Compound	Symmetry	Case	Theory	Remark	Result
amorphous In-Zn oxide (In:Zn = 1:3)	-	Zn atom (bonded to 4 O; 2.29 Å from the defect) at interstitial H (charge -1; as a hydroxyl; nearest metals Zn at 2.3 Å, Zn at 2.5 Å, Zn at 2.7 Å, In at 2.7 Å and In at 2.7 Å)	r²SCAN	such values missed their lab check; a learned potential made the glass; it may ionize in a larger cell; metals trap two of the electrons, and in HSE06 such forms are almost never as stable as charge +1	C_Q(⁶⁷Zn) -17.5 MHz; quadrupole asymmetry parameter η 0.08
CH2C(O)CHCHCHC* → CH2C(O)CCHCHC* + H* on Pt(111)	-	-	harmonic transition-state theory on rev-vdW-DF2	this method missed its lab check on barriers	log₁₀ of the forward rate constant k_f (s⁻¹) at 200 °C 7.4; log₁₀ of the forward rate constant k_f (s⁻¹) at 300 °C 8.6; log₁₀ of the forward rate constant k_f (s⁻¹) at 400 °C 9.4; log10(k_rev/s⁻¹) at 300 °C, per site at unit coverages 7.8
Zn-doped rock-salt MgO (2 Zn replacing Mg in 16 formula units)	-	one quasi-random cell, stress-free, space group Fmmm, pseudocubic axes a ≤ b ≤ c	LDA	the same calculation in r2SCAN+rVV10 missed its lab check	ω_soft (E ∥ a) 389 cm^-1; frequency of the soft mode polarized along b 401 cm^-1; soft-mode frequency along the c axis 401 cm^-1; soft-mode fraction of the ionic dielectric constant along a 0.14; soft-mode fraction of the ionic dielectric tensor component ε_ion,bb 0.39; c-axis soft-mode contribution normalized to the c-axis ionic dielectric constant 0.39
Rh(C2H4)2(acac) adsorbed on Rh(111) precovered with 10.2 H per nm²	-	1.57 nm² cell, acac: acetylacetonate	rev-vdW-DF2	-	shortest Rh(adsorbate)–Rh(surface) bond length 3.07 angstrom; nearest-neighbour C_ads–Rh_surf distance 2.17 angstrom; nearest-neighbour O_ads–Rh_surf distance 2.09 angstrom; max. Rh-C bond length (adsorbate) 2.15 angstrom; longest C-C bond length in the adsorbate 1.52 angstrom; max. Rh-O bond length (adsorbate) 2.10 angstrom
clean monoclinic ZrO2(-111) surface	-	C atom (bonded to 3 H and C; one of 2 alike) of intact adsorbed AlMe2(OiPr), surface coverage 0.75 nm⁻²	r2SCAN on r2SCAN+rVV10 geometries	-	ground-state Bader charge of C -0.01 e; Q_Bader of C (final state, incl. core-hole charge) -1.12 e; number of electrons gained by the adsorbate on core-hole formation from Bader analysis, which overestimates the charge transfer 0.11; peak-to-peak variation of the initial-state carbon 1s shift among like atoms 0.17 eV
bare Co(0001)	-	ordered monolayer of the thiol C18H38S (R-SH → RS* + ½ H2, R = octadecyl), 3.81 molecules per nm², 1 per cell	optB88-vdW on rev-vdW-DF2 geometries	not checked against measurements; uncertain by about 0.2 μB	adsorption-induced change in the spin magnetic moment of the ferromagnetic slab -0.6 μB per molecule
aluminium nitride	-	chromium at the aluminum position, charge 0, spin 3/2, about Cs symmetry, nucleus: Al with 4 N at 1.89 to 1.90 Å, 3.13 Å from the atom with the most spin	PBEsol on HSE06 geometries	-	²⁷Al nuclear quadrupole coupling constant (NQCC) 2.01 MHz; spin density integrated over the atom's Voronoi cell 0.009 electrons
A-type lanthanum sesquioxide	-	carbon at the lanthanum position, net spin moment: 1 μB for charge 0, 0 μB for charge -1, metastable defect configuration for charge 0	DD-r2SCAN	it has rearranged away from the named sites; one charge is never the lowest (negative U); one vibration describes it poorly; such values missed their lab check	HR factor, q = 0, starting at the q = -1 geometry 55; effective vibrational quantum ħΩ at charge 0 along the generalized coordinate Q between charge states 0 and -1 33 meV; HR factor, q = -1, starting at the q = 0 geometry 40; effective vibrational quantum ħΩ at charge -1 along the generalized coordinate Q between charge states 0 and -1 47 meV
amorphous InZnO_x (In/Zn = 1/2)	-	In atom (bonded to 5 O; 2.42 Å from the defect) at an O vacancy with one H 3.9 Å away (charge -1; as H on metal; the missing O was bonded to 1 In and 3 Zn; the metals nearest to the vacant site are In at 1.7 Å, Zn at 1.8 Å, In at 2.4 Å, In at 2.5 Å and Zn at 3.2 Å)	r²SCAN	such values missed their lab check, which had only other elements; a learned potential made the glass; it may ionize in a larger cell; metals trap two of the electrons, and in HSE06 such forms are almost never as stable as charge +1; includes a lasting rearrangement of the glass; the sign means little, as η is near 1	¹¹⁵In quadrupole coupling C_Q (eQV_zz/h) -138 MHz; quadrupole asymmetry parameter η 0.92
gas-phase protolysis MoH2(EtCp)2 + HI → MoH(EtCp)2I + H2	-	-	ωB97M-V//ωB97X-D3(BJ)	-	quantum tunnelling correction factor at 100 °C from the Eckart model for the highest transition state 1.3; quantum tunnelling correction factor at 200 °C from the Eckart model for the highest transition state 1.2; quantum tunnelling correction factor at 300 °C from the Eckart model for the highest transition state 1.1; quantum tunnelling correction factor at 400 °C from the Eckart model for the highest transition state 1.1
(001)-oriented polar orthorhombic HfO2 (space group Pca2_1) between short-circuited (0001)-oriented rhenium electrodes	-	8 cation layers thick, hcp Re strained to match the film, abrupt interfaces, single domain, polarization relative to cubic fluorite	r2SCAN+rVV10	the same calculation in HSE06 missed its lab check; the electrode is strained by up to 5.3%	φ_Bn at the interface where P points from the electrode into the film 1.47 eV; electron Schottky barrier height with polarization pointing toward the interface 2.82 eV; p-type SBH (polarization away from the interface) 3.57 eV; hole SBH at the interface on the head side of the polarization vector 2.22 eV
wurtzite GaN	P63mc	Mn on Ga's site next to a vacancy of N, charge +3, spin 2, about Cs symmetry, nucleus: Ga with 4 N at 1.92 to 1.98 Å, 2.97 Å from the atom with the most spin, mean of 2 alike	r2SCAN on HSE06 geometries	-	⁶⁹Ga quadrupole coupling constant 14.7 MHz; spin density integrated over the atom's Voronoi cell 0.011 electrons
in-plane Zn diffusion in the Σ5 (310)/[001] symmetric tilt GB of BCC Mo	-	-	RPBE	the same calculation in r2SCAN missed its lab check	ΔE for moving the solute from its most stable bulk Mo site to the segregation site (negative = downhill) -0.30 eV
the first intermediate in the aqueous cleavage of the Hf-O bond of Hf(OH)2F-OHf(OH)3 (a cluster model of HfO2) by H3PO4	-	3 further explicit waters, etchant at 1 mol/L, a path on which the metal first binds the new group; at this point: with the bond whole and a new group other than water on the metal	ωB97M-V/SMD//B3LYP-D4	-	WBI of the Hf–O bond to the leaving group 0.91
the reaction SiH3N(C(CH3)(NCH(CH3)2))(CH(CH3)2)* → SiH2N(C(CH3)(NCH(CH3)2))(CH(CH3)2)* + H* on Cu(111)	-	-	r2SCAN+rVV10//rev-vdW-DF2	the same calculation in rev-vdW-DF2 missed its lab check; a lower, chelated state may have been missed	activation energy (E_a) relative to the adsorbed reactant state 0.03 eV
titanium monoaluminide	P4/mmm	random distribution of Cl on the Al sublattice, c = 5.9/100 per lattice site, or 12% relative to Al sites only, static ions, directional average	r2SCAN + Kubo-Greenwood on PBEsol geometries	many defects may have changed form on relaxing	ρ_res 72.8 μΩ·cm; concentration-normalised residual resistivity of the defects 12 μΩ cm per % of sites
magnesium monoxide	-	carbon at the oxygen position, total magnetic moment 2 μB for q = 0 and 1 μB for q = -1	DD-r2SCAN	such values missed their lab check	photon energy of vertical emission on electron capture at charge 0, if radiative 2.39 eV; vertical optical transition energy for hole ionization at q = 0 6.23 eV
clean (110) surface of GaAs	-	reaction Ga(CH3)3(g) → Ga(CH3)2* + CH3* (dissociative adsorption; Ga(CH3)2 goes to the As atom and CH3 to the In atom) at two bonded surface atoms (bare In and bare As), surface cell area 1.35 nm²	r2SCAN+rVV10	not checked against measurements	reaction energy with the separated reactants as the zero of energy, to the product -1.16 eV
bare anatase TiO2 (101) slab	-	top Ti atom (originally bonded to 5 O) carrying 1 CF3COO (the surface has 1 H on its O atoms), surface unit cell of 1.55 nm²	r2SCAN+rVV10	-	QTAIM charge of the Ti atom 2.35 e; total Bader charge of the ligands -0.72 e; outward shift of the Ti atom 0.18 angstrom; shortest titanium–surface bond length 1.81 angstrom; number of surface bonds retained by the Ti atom 5
Er-doped tetragonal (P42/nmc) Hf0.5Zr0.5O2 with Er on 6.25% of cation sites and compensating vacancies on 1.56% of O sites	-	film constrained in plane to the (001) net of the polar phase, biaxially strained by 0%, own lowest-energy orientation, alloy modeled by one Hf15Zr15Er2O63 SQS	LDA	the same calculation in r2SCAN+rVV10 missed its lab check; the tetragonal cell is distorted, and is tetragonal only on average	total energy relative to the ferroelectric orthorhombic (Pca2_1) film 20.4 meV per formula unit
dititanium nitride	P4_2/mnm	hafnium at the titanium position, rich limits from the elemental reference phases or the onset of spontaneous vacancy formation, neglecting secondary compound phases	optB86b-vdW on r2SCAN geometries	not checked against measurements	dissolution energy of Hf from bulk Hf (Ti-rich) 0.47 eV; dissolution energy of Hf from bulk Hf (N-rich) -1.71 eV
an O vacancy near the interface of amorphous La2O3 on amorphous SiO2	-	1.2 Å into the amorphous SiO2 from interface 1, total charge 0, reaction: Si-Si + H2O → Si-OH + H-Si	HISS	one path at one site in one model; not checked against measurements	ΔE_FS vs. neutral site + H2O(g) -1.78 eV
polar orthorhombic hafnium(IV) oxide	Pca2_1	carbon at the oxygen position neighboring yttrium at the hafnium position, most stable configuration of each charge state	HSE06	the supercell may bias an open shell's anisotropy; its two charges lie on unlike sites or axes; a charge isn't stable at this strain; not checked against measurements	ε(0/-1) − E_VBM at -2% biaxial (001) strain 2.724 eV; (0/-1) charge transition level above the VBM at -1% strain under uniaxial stress along [100] 3.266 eV
gaseous Si(CF3)3	-	name: tris(trifluoromethyl)silicon	G0W0@ωB97X-D3(BJ)//ωB97X-D3(BJ)	not checked against measurements	electron binding energy of occupied level 1, numbered downward from the highest with degenerate levels taken together 10.8 eV; electron binding energy of occupied level 2, numbered downward from the highest with degenerate levels taken together 13.0 eV; electron binding energy of occupied level 3, numbered downward from the highest with degenerate levels taken together 15.8 eV; electron binding energy of occupied level 4, numbered downward from the highest with degenerate levels taken together 15.8 eV; electron binding energy of occupied level 5, numbered downward from the highest with degenerate levels taken together 16.3 eV; electron binding energy of occupied level 6, numbered downward from the highest with degenerate levels taken together 16.4 eV
clean rutile SnO2(110) slab	-	ordered monolayer of the phosphonic acid C11H25O3P (R-PO(OH)2 → RPO3H* + H*, R = undecyl, H* on a surface anion), 3.11 molecules/nm², 2 per cell	rev-vdW-DF2	this kind of calculation missed its lab check; sensitive to the slab's thickness; such changes were mostly too negative; a proton has passed between the heads, so the equation gives their average form	Φ_coated − Φ_uncoated (step in E_vac at zero band bending) -1.34 eV
SiCl2* on Si-precovered Ni-terminated δ-Ni2Si(100) (cell axes ordered b < a < c, 13.4 Si per nm²)	-	1.05 nm² surface supercell	rev-vdW-DF2	the surface itself rearranges; the layer rearranges into a higher form than its reference, and a lower one may exist	shortest Si(adsorbate)–Si(surface) bond length 2.34 angstrom; d_Cl–Si of the adsorbed species 2.09 angstrom
amorphous indium gallium zinc oxide with an atomic ratio of In:Ga:Zn = 2:1:2	-	O atom (bonded to 2 In and 2 Zn at 1.95 to 2.20 Å), defect-free quenched configuration #5	LAK on r2SCAN geometries	such values missed their lab check; a learned potential made the glass	¹⁷O quadrupole coupling C_Q (eQV_zz/h) 2.40 MHz
ordered Hf0.5Zr0.5O2	Pc	sulfur at the oxygen position, polar orthorhombic phase, Hf and Zr in alternate (001) planes, charge -1, spin 1/2, on the O site with 1 Hf and 2 Zr at a mean 2.11 Å, about C1 symmetry, nucleus: Zr with 6 O at 2.10 to 2.38 Å and 1 S at 2.37 Å, with the most spin	DD-PBE0 on HSE06 geometries	not checked against measurements	e²qQ/h (⁹¹Zr) -46.9 MHz
HfSiO4	I41/amd	N on O's site next to Si on Hf's site, charge 0, spin 1/2, about Cs symmetry, nucleus: Si with 5 O at 1.80 to 2.00 Å, 1 N at 1.93 Å and 1 Si at 2.61 Å, part of the defect, 1.93 Å from the atom with the most spin	r2SCAN on HSE06 geometries	the isotropic part lacks core polarization	Fermi-contact hyperfine coupling a for silicon-29 46.1 MHz; A_dip(²⁹Si) (A∥ = A_iso + 2A_dip) 1.25 MHz
uncovered (111) face of nickel	-	surface Ni atom (bonded to H and 9 Ni, and to N of the adsorbate; 0.2 Å above the adsorbate-free surface's top heavy atom) beside the adsorbed product of the step NH3 → NH2* + H* (NH3 dissociates at a bond to H), surface coverage 1.20 nm⁻²	r2SCAN ΔSCF on r2SCAN+rVV10 geometries	the product may have lower forms; about the mean of a spin-split line	E_B(Ni 2p3/2) − E_B(substrate Ni 2p3/2) 0.14 eV; initial-state contribution to the Ni 2p3/2 core-level shift relative to the substrate peak -0.13 eV; ΔBE_final(Ni 2p3/2) vs. substrate peak 0.27 eV
breaking of the Zr-O bond in a cluster model of ZrO2, Zr(OH)3-OZr(OH)3, on reaction with HF2⁻ in the aqueous phase	-	microsolvated by 2 additional H2O, etchant at 1 M, associative route (new group binds the metal first), not the lowest identified	LC-ωPBE-D3(BJ)/SMD//B3LYP-D4	this method missed its lab check; the metal has fewer neighbors than in many solids, so may react far more easily than its film; the metal may hold too few waters; ωB97M-V's barriers on metals are below measured ones; forms with a further bridge, which can be much lower, were left out	overall free-energy barrier ΔG‡ (25 °C, largest climb from the reactants or any earlier minimum) 64.9 kJ/mol
H loss from SiHF3* to give SiF3* and H* on the Si-terminated (210) facet of HfSi (axis convention b < c < a)	-	-	rev-vdW-DF2	-	d(Si–H) at the transition state for the bond being cleaved 1.99 angstrom; absolute value of the transition-state imaginary frequency, frozen slab 557 cm^-1; net Bader charge on the adsorbate in the activated complex -0.97 e; zero-point energy correction to the forward activation energy -0.09 eV